Relaxed structures from a DFT study of Bi on As's site at the Ga core of the 30° Shockley partial in GaAs (F-43m)

They can include metastable forms and reference structures, such as a clean host or a free molecule. Learned potentials proposed many of the starting structures, and made any amorphous part.

The defect in the dipole's cell (As287BiGa288, charge +1), relaxed in r2SCAN:
576
Lattice="21.4436 -19.6645 0.9696 20.3312 19.6645 -0.8532 0 0 16.0337" pbc="T T T"
As 12.503 9.387 -0.348
Ga 28.723 10.223 -0.287
As 17.195 6.131 -0.184
As 24.149 6.124 -0.154
Ga 19.515 6.941 -0.153
Ga 26.455 6.94 -0.205
As 19.489 9.395 -0.165
As 26.425 9.391 -0.211
Ga 14.833 10.208 -0.23
Ga 21.805 10.207 -0.16
As 14.861 12.671 -0.201
Ga 24.116 13.479 -0.153
As 21.911 2.852 -0.072
Ga 17.26 3.68 -0.118
Ga 24.216 3.672 -0.098
As 21.808 12.662 -0.124
Ga 17.193 13.483 -0.13
As 24.142 15.933 -0.076
Ga 22.022 0.399 0.045
As 17.28 15.939 -0.028
Ga 19.603 16.778 -0.013
As 12.969 -0.459 0.141
Ga 15.214 0.411 0.053
Ga 26.828 -2.858 0.249
Ga 12.987 -2.919 0.287
As 29.294 -6.939 0.403
As 31.644 -3.585 0.425
Ga 10.73 -6.307 0.47
Ga 31.621 -6.072 0.498
As 10.758 -3.898 0.475
As 8.393 -7.008 0.595
Ga 6.104 -2.9 0.719
Ga 34.006 -2.798 0.871
As 6.143 -0.427 0.859
Ga 3.907 0.445 0.967
As 41.236 -0.422 1.104
Ga 38.948 0.415 1.17
As 4.222 2.887 1.204
As 34.171 -0.357 1.283
Ga 6.584 3.689 1.266
As 6.638 6.146 1.369
Ga 34.491 3.753 1.513
As 34.528 6.193 1.542
Ga 8.984 6.929 1.558
Ga 11.331 10.249 1.619
As 11.428 2.806 1.683
As 32.192 2.995 1.678
As 13.693 6.122 1.726
Ga 29.909 6.996 1.674
As 29.892 9.435 1.694
As 9.584 -0.623 1.764
Ga 13.745 3.667 1.8
As 27.618 6.145 1.793
Ga 16.019 6.942 1.807
As 16.004 9.399 1.787
As 22.961 9.39 1.84
Ga 18.328 10.21 1.838
Ga 25.27 10.204 1.801
As 25.264 12.655 1.832
As 18.431 2.856 1.909
As 25.378 2.859 1.911
Ga 20.743 3.671 1.919
Ga 27.672 3.693 1.857
As 20.678 6.123 1.86
Ga 22.99 6.937 1.851
As 18.344 12.667 1.876
Ga 20.663 13.486 1.892
As 23.212 -0.418 2.049
As 30.043 -0.406 1.952
Ga 25.512 0.406 2.01
As 20.723 15.942 1.982
Ga 23.036 16.776 1.959
As 16.275 -0.419 2.112
Ga 11.767 0.394 2.076
Ga 18.572 0.407 2.069
As 18.736 -16.786 2.214
Ga 21.047 -15.955 2.177
As 21.031 -3.685 2.193
Ga 16.406 -2.871 2.216
Ga 23.339 -2.87 2.197
As 21.11 -13.5 2.254
Ga 16.5 -12.668 2.316
Ga 23.43 -12.682 2.263
As 16.503 -10.219 2.338
As 23.451 -10.226 2.291
Ga 18.812 -9.406 2.293
Ga 25.776 -9.413 2.333
As 18.788 -6.953 2.276
As 25.767 -6.955 2.307
Ga 21.099 -6.139 2.259
As 14.114 -3.706 2.307
As 28.047 -3.676 2.283
Ga 30.371 -2.821 2.338
Ga 14.156 -6.16 2.353
Ga 28.092 -6.133 2.379
Ga 9.559 -3.011 2.407
Ga 32.17 0.655 2.38
As 30.451 -10.259 2.485
Ga 11.877 -9.442 2.469
As 11.862 -6.999 2.496
As 32.796 -6.938 2.537
Ga 7.236 -6.202 2.614
As 7.255 -3.757 2.667
Ga 7.498 0.415 2.746
Ga 35.137 -6.151 2.758
As 35.196 -3.691 2.851
Ga 37.553 -2.89 2.94
As 2.84 -0.423 2.977
Ga 0.557 0.423 3.041
As 37.794 -0.435 3.152
Ga 35.509 0.367 3.255
As 7.798 2.828 3.258
As 35.619 2.856 3.466
Ga 10.172 3.585 3.608
As 10.165 6.07 3.594
Ga 33.379 6.99 3.565
As 12.497 9.402 3.65
Ga 31.083 3.847 3.691
As 31.05 6.261 3.682
Ga 12.494 6.927 3.7
Ga 28.737 10.223 3.719
As 14.929 2.847 3.845
As 28.838 2.865 3.841
As 17.191 6.123 3.826
Ga 26.459 6.958 3.8
As 19.493 9.391 3.843
As 26.43 9.407 3.796
Ga 14.828 10.218 3.777
Ga 21.809 10.209 3.849
As 14.848 12.683 3.807
As 21.913 2.856 3.933
Ga 17.253 3.668 3.895
Ga 24.214 3.674 3.908
As 24.156 6.128 3.853
Ga 19.512 6.936 3.858
As 21.821 12.666 3.882
Ga 17.181 13.487 3.881
Ga 24.134 13.487 3.855
As 24.192 15.946 3.928
Ga 22.053 0.405 4.041
Ga 28.91 0.383 3.974
As 17.24 15.945 3.977
Ga 19.568 16.776 3.994
As 19.76 -0.418 4.063
As 26.624 -0.42 4.053
Ga 15.057 0.404 4.088
As 22.189 -16.78 4.176
Ga 17.58 -15.962 4.233
Ga 24.517 -15.95 4.185
As 17.569 -3.692 4.218
As 24.523 -3.69 4.218
Ga 19.867 -2.87 4.185
As 12.732 -0.439 4.198
As 17.642 -13.504 4.303
As 24.587 -13.495 4.27
Ga 19.952 -12.682 4.266
Ga 26.919 -12.683 4.333
As 19.967 -10.226 4.295
Ga 22.283 -9.41 4.291
As 15.327 -6.965 4.342
As 22.264 -6.955 4.272
Ga 17.63 -6.144 4.281
Ga 24.584 -6.144 4.295
Ga 12.94 -2.887 4.3
Ga 26.842 -2.866 4.25
As 13.049 -10.24 4.441
As 26.952 -10.222 4.352
Ga 15.349 -9.413 4.354
As 29.299 -6.933 4.408
As 31.665 -3.586 4.392
Ga 29.287 -9.407 4.461
Ga 10.672 -6.142 4.487
Ga 31.631 -6.069 4.502
As 10.637 -3.663 4.5
As 8.385 -6.994 4.603
Ga 6.178 -2.902 4.72
As 6.421 -0.438 4.816
Ga 34.044 -2.847 4.861
Ga 4.097 0.419 4.938
Ga 32.252 0.649 4.864
As 41.157 -0.423 5.131
Ga 38.868 0.415 5.209
As 4.253 2.875 5.202
As 34.378 -0.432 5.283
Ga 6.6 3.678 5.26
As 6.649 6.139 5.366
Ga 34.511 3.752 5.487
As 34.536 6.192 5.549
As 32.228 2.974 5.641
Ga 8.989 6.928 5.559
Ga 11.331 10.251 5.625
As 11.386 2.782 5.713
As 13.681 6.103 5.729
Ga 29.903 7.004 5.712
As 29.89 9.441 5.715
Ga 13.725 3.642 5.813
Ga 27.663 3.698 5.82
As 27.613 6.149 5.795
Ga 16.01 6.932 5.813
As 16 9.392 5.789
As 22.96 9.388 5.849
Ga 18.327 10.205 5.842
Ga 25.268 10.199 5.814
As 25.258 12.649 5.848
As 30.235 -0.348 5.941
As 18.437 2.856 5.917
As 25.371 2.859 5.916
Ga 20.747 3.671 5.928
As 20.681 6.123 5.868
Ga 22.992 6.935 5.857
As 18.347 12.662 5.876
Ga 20.667 13.485 5.893
Ga 23.045 16.782 5.945
Ga 18.591 0.407 6.042
Ga 25.473 0.405 6.04
As 20.733 15.942 5.967
As 16.301 -0.424 6.061
As 23.184 -0.421 6.071
As 18.719 -16.786 6.225
Ga 21.034 -15.953 6.188
As 21.027 -3.688 6.201
Ga 16.407 -2.875 6.212
Ga 23.333 -2.872 6.195
As 21.104 -13.498 6.264
Ga 16.505 -12.666 6.321
Ga 23.424 -12.675 6.272
As 23.452 -10.22 6.299
Ga 18.812 -9.406 6.304
Ga 25.779 -9.406 6.344
As 18.786 -6.953 6.289
As 25.775 -6.947 6.314
Ga 14.161 -6.163 6.348
Ga 21.097 -6.141 6.27
As 14.117 -3.711 6.286
As 28.069 -3.657 6.282
Ga 30.4 -2.785 6.292
Ga 11.626 0.382 6.272
As 16.504 -10.217 6.351
Ga 11.876 -9.443 6.443
As 11.864 -7.003 6.438
Ga 28.103 -6.119 6.381
As 30.453 -10.26 6.49
As 32.792 -6.935 6.548
Ga 7.23 -6.214 6.633
Ga 9.526 -3.01 6.625
As 7.229 -3.774 6.715
Ga 35.131 -6.15 6.779
As 35.179 -3.69 6.888
As 2.877 -0.416 6.913
Ga 7.354 0.435 6.946
Ga 37.532 -2.879 6.959
Ga 0.588 0.424 6.992
As 37.708 -0.417 7.208
As 9.518 -0.617 7.255
Ga 35.41 0.442 7.342
As 7.76 2.853 7.287
As 35.601 2.901 7.485
Ga 10.149 3.601 7.63
As 10.156 6.078 7.604
Ga 33.372 6.996 7.569
As 12.505 9.384 7.643
Ga 31.088 3.726 7.68
As 31.071 6.179 7.681
Ga 12.494 6.916 7.702
Ga 28.723 10.222 7.731
As 28.804 2.909 7.829
As 17.195 6.131 7.833
Ga 26.456 6.939 7.812
As 26.425 9.39 7.807
Ga 14.832 10.21 7.782
As 14.86 12.673 7.812
Ga 28.976 0.473 7.885
As 14.948 2.849 7.852
As 21.911 2.852 7.945
Ga 17.26 3.68 7.899
Ga 24.216 3.671 7.918
As 24.15 6.124 7.864
Ga 19.515 6.941 7.865
As 19.489 9.395 7.852
Ga 21.805 10.207 7.857
As 21.807 12.662 7.892
Ga 17.193 13.484 7.881
Ga 24.116 13.479 7.865
As 24.142 15.933 7.94
As 26.688 -0.406 8.023
As 17.283 15.941 7.956
Ga 19.605 16.778 7.987
As 19.721 -0.416 8.082
Ga 15.214 0.411 8.07
Ga 22.022 0.399 8.061
As 22.197 -16.781 8.172
Ga 17.579 -15.958 8.248
Ga 24.525 -15.953 8.181
As 17.558 -3.687 8.229
As 24.513 -3.686 8.213
Ga 19.862 -2.868 8.195
Ga 26.822 -2.859 8.23
As 12.969 -0.459 8.159
As 17.64 -13.501 8.314
As 24.59 -13.499 8.269
Ga 19.95 -12.682 8.277
Ga 26.924 -12.695 8.334
As 19.969 -10.226 8.303
Ga 22.284 -9.41 8.3
As 22.269 -6.955 8.279
Ga 17.619 -6.141 8.292
Ga 24.588 -6.142 8.3
Ga 12.987 -2.919 8.306
As 13.029 -10.219 8.448
As 26.952 -10.231 8.358
Ga 15.338 -9.412 8.363
As 15.312 -6.96 8.354
As 29.293 -6.94 8.413
As 31.642 -3.582 8.361
Ga 29.286 -9.416 8.469
Ga 10.73 -6.307 8.488
Ga 31.619 -6.071 8.512
As 10.758 -3.898 8.494
As 8.393 -7.008 8.613
Ga 6.104 -2.901 8.736
Ga 34.004 -2.804 8.888
As 6.143 -0.427 8.875
Ga 3.906 0.444 8.983
As 41.233 -0.422 9.115
Ga 38.943 0.414 9.18
As 4.221 2.885 9.22
As 34.169 -0.364 9.311
Ga 6.583 3.685 9.283
As 6.637 6.141 9.386
Ga 34.489 3.753 9.521
As 34.527 6.193 9.555
Ga 8.982 6.924 9.573
Ga 11.342 10.22 9.617
As 11.428 2.807 9.699
As 32.193 2.989 9.698
As 13.691 6.125 9.738
Ga 29.91 6.994 9.691
As 29.892 9.433 9.712
As 9.584 -0.624 9.781
Ga 13.744 3.67 9.815
As 27.621 6.138 9.808
Ga 16.017 6.942 9.822
As 16.002 9.399 9.801
Ga 25.27 10.203 9.82
As 25.263 12.654 9.85
As 30.012 -0.347 9.937
As 18.432 2.856 9.927
As 25.38 2.857 9.926
Ga 20.744 3.67 9.937
Ga 27.677 3.683 9.868
As 20.678 6.123 9.878
Ga 22.991 6.936 9.869
As 22.961 9.39 9.857
Ga 18.326 10.212 9.854
As 18.343 12.67 9.89
Ga 20.662 13.487 9.907
Ga 25.515 0.404 10.02
As 20.718 15.944 9.992
Ga 23.032 16.775 9.973
As 16.276 -0.418 10.131
As 23.215 -0.419 10.063
Ga 11.766 0.394 10.093
Ga 18.573 0.407 10.086
As 18.735 -16.787 10.226
Ga 21.046 -15.956 10.191
As 21.038 -3.685 10.207
Ga 16.407 -2.87 10.234
Ga 23.349 -2.871 10.208
Ga 30.259 -2.753 10.166
As 21.108 -13.501 10.27
Ga 16.5 -12.668 10.331
Ga 23.428 -12.684 10.279
As 23.448 -10.228 10.307
Ga 18.812 -9.406 10.309
Ga 25.773 -9.417 10.349
As 18.789 -6.953 10.292
As 25.764 -6.959 10.322
Ga 21.101 -6.139 10.275
As 14.115 -3.706 10.325
As 27.995 -3.683 10.269
As 16.503 -10.219 10.354
Ga 14.156 -6.16 10.37
Ga 28.092 -6.143 10.388
Ga 9.558 -3.011 10.425
Ga 32.168 0.644 10.401
As 30.451 -10.267 10.501
Ga 11.877 -9.442 10.486
As 11.862 -7 10.513
As 32.811 -6.98 10.531
Ga 7.235 -6.202 10.631
As 7.253 -3.757 10.685
Ga 35.143 -6.155 10.778
Ga 7.496 0.414 10.763
As 35.247 -3.691 10.851
Ga 37.589 -2.893 10.933
As 2.838 -0.424 10.992
Ga 0.554 0.421 11.054
As 37.803 -0.436 11.166
Ga 35.526 0.391 11.264
As 7.797 2.827 11.276
As 35.626 2.873 11.475
Ga 10.171 3.584 11.626
As 10.164 6.068 11.611
Ga 33.38 6.989 11.581
Ga 31.087 3.844 11.711
As 31.052 6.259 11.7
Ga 12.495 6.923 11.717
As 12.496 9.396 11.667
Ga 28.737 10.223 11.736
As 17.189 6.124 11.843
Ga 26.463 6.951 11.817
As 26.431 9.402 11.813
Ga 14.827 10.212 11.794
As 14.854 12.677 11.824
As 14.927 2.85 11.862
As 28.839 2.868 11.861
Ga 17.252 3.67 11.911
Ga 24.218 3.671 11.925
As 24.158 6.126 11.87
Ga 19.511 6.937 11.874
As 19.49 9.394 11.859
Ga 21.807 10.21 11.865
As 21.818 12.668 11.899
Ga 17.185 13.49 11.898
Ga 24.131 13.488 11.872
As 24.186 15.947 11.945
Ga 28.904 0.389 12.002
As 21.916 2.854 11.95
As 17.246 15.947 11.994
Ga 19.572 16.775 12.011
As 19.765 -0.418 12.08
As 26.621 -0.417 12.072
Ga 15.056 0.407 12.104
Ga 22.059 0.403 12.059
As 22.185 -16.783 12.191
Ga 17.588 -15.955 12.247
Ga 24.513 -15.956 12.201
As 17.575 -3.691 12.235
As 24.525 -3.69 12.236
Ga 19.875 -2.87 12.202
As 12.732 -0.438 12.215
As 17.644 -13.499 12.319
As 24.58 -13.503 12.287
Ga 19.954 -12.68 12.283
Ga 26.911 -12.698 12.349
As 19.967 -10.224 12.311
Ga 22.284 -9.41 12.308
As 22.266 -6.955 12.289
Ga 17.631 -6.143 12.298
Ga 24.587 -6.145 12.313
Ga 12.94 -2.886 12.317
Ga 26.841 -2.859 12.267
As 26.937 -10.241 12.368
Ga 15.35 -9.413 12.37
As 15.328 -6.965 12.359
As 29.275 -6.974 12.425
Bi 31.688 -3.551 12.36
As 13.05 -10.241 12.457
Ga 29.267 -9.437 12.477
Ga 31.632 -6.23 12.523
Ga 10.671 -6.143 12.504
As 10.637 -3.664 12.517
As 8.384 -6.994 12.62
Ga 6.173 -2.902 12.737
As 6.419 -0.439 12.833
Ga 34.238 -2.786 12.909
Ga 32.255 0.629 12.89
Ga 4.094 0.417 12.955
As 41.161 -0.424 13.148
Ga 38.875 0.417 13.225
As 4.25 2.873 13.219
As 34.424 -0.378 13.31
Ga 6.598 3.675 13.277
As 6.647 6.135 13.383
Ga 34.513 3.751 13.504
As 34.536 6.192 13.566
Ga 8.987 6.923 13.577
As 11.385 2.783 13.731
As 32.231 2.964 13.658
Ga 29.904 7.004 13.729
As 29.89 9.441 13.731
Ga 11.338 10.224 13.66
Ga 13.724 3.645 13.832
Ga 27.667 3.691 13.848
As 13.678 6.108 13.752
As 27.615 6.145 13.815
Ga 16.009 6.932 13.831
As 15.999 9.392 13.808
Ga 25.268 10.198 13.829
As 18.437 2.856 13.933
As 25.373 2.857 13.936
Ga 20.748 3.67 13.943
As 20.681 6.123 13.884
Ga 22.992 6.935 13.873
As 22.96 9.388 13.865
Ga 18.325 10.206 13.86
As 25.258 12.648 13.864
As 18.346 12.664 13.895
Ga 20.665 13.486 13.911
As 30.221 -0.323 13.99
As 20.726 15.943 13.992
Ga 23.04 16.782 13.966
As 16.302 -0.423 14.077
As 23.188 -0.422 14.092
Ga 18.592 0.407 14.058
Ga 25.478 0.403 14.066
As 18.719 -16.784 14.241
Ga 21.035 -15.953 14.205
As 21.034 -3.687 14.221
Ga 16.409 -2.875 14.227
Ga 23.344 -2.873 14.22
As 21.104 -13.498 14.281
Ga 16.506 -12.666 14.338
Ga 23.423 -12.676 14.29
As 23.45 -10.221 14.317
Ga 18.813 -9.405 14.321
As 18.787 -6.953 14.306
As 25.774 -6.948 14.332
Ga 21.099 -6.14 14.287
As 14.118 -3.711 14.302
As 28.034 -3.66 14.324
Ga 11.626 0.383 14.289
As 16.505 -10.217 14.368
Ga 25.776 -9.408 14.361
Ga 14.161 -6.163 14.364
Ga 28.105 -6.125 14.405
As 30.451 -10.268 14.508
Ga 11.877 -9.445 14.46
As 11.865 -7.004 14.454
Ga 30.323 -2.741 14.457
As 32.803 -6.975 14.588
Ga 7.229 -6.214 14.649
Ga 9.524 -3.009 14.641
As 7.227 -3.774 14.731
Ga 35.138 -6.16 14.794
As 35.232 -3.697 14.942
As 2.877 -0.416 14.932
Ga 37.567 -2.88 14.999
Ga 0.588 0.424 15.011
Ga 7.352 0.435 14.964
As 37.725 -0.416 15.231
As 9.517 -0.616 15.271
As 7.759 2.853 15.305
Ga 35.44 0.468 15.373
As 35.61 2.919 15.509
Ga 10.149 3.601 15.649
As 10.156 6.078 15.624
Ga 33.373 6.995 15.587
Ga 31.089 3.727 15.694
As 31.072 6.18 15.696
Ga 12.493 6.918 15.732
Ga 28.983 0.47 15.946
As 14.948 2.849 15.869
As 28.807 2.909 15.866
As 19.721 -0.416 16.098
As 26.692 -0.407 16.053
As 22.196 -16.781 16.191
Ga 24.524 -15.953 16.198
As 17.558 -3.687 16.245
Ga 19.862 -2.868 16.212
Ga 17.588 -15.95 16.267
As 17.644 -13.495 16.332
As 24.59 -13.499 16.287
Ga 19.954 -12.678 16.295
As 19.97 -10.224 16.321
Ga 22.286 -9.408 16.319
As 22.27 -6.953 16.297
Ga 17.619 -6.141 16.308
Ga 24.59 -6.14 16.32
As 24.517 -3.685 16.25
Ga 26.924 -12.695 16.351
As 26.952 -10.23 16.375
Ga 15.338 -9.412 16.38
As 15.312 -6.96 16.37
As 13.029 -10.221 16.466
Ga 29.286 -9.415 16.484
